Simulation summary

When La2Pd4As3P (Amm2) is calculated with r2SCAN, the mean distance from P to its 5 nearest neighbours is 2.419 Å.